DFT results

Cu (Fm-3m), H-H pair (interstitial H), 108-site supercell, 2.58 Å apart, sharing 2 host neighbours, each H beside 6 Cu by RPBE on rescaled r2SCAN geometries (remark: not checked against measurements) → E_bind (> 0 attractive, < 0 repulsive) 0.008 eV